According to DFT (LDA), WSn₂TaS₈ (P3m1, No. 156) (remark: doubtful: it includes the strain energy of another functional's geometry) has an energy of formation of -0.61 eV/atom.

According to DFT-PBEsol, InAlO3 (Cm) has an energy of formation of -2.23 eV/atom.

At the PBE+U level, EuRh₄B₄ (P4₂/nmc, No. 137) shows an energy of formation of -0.44 eV/atom.

According to PBEsol+D3(BJ), KInF₄ (I4/mcm, No. 140) (remark: doubtful: it includes the strain energy of another functional's geometry) has an energy of formation of -2.61 eV/atom.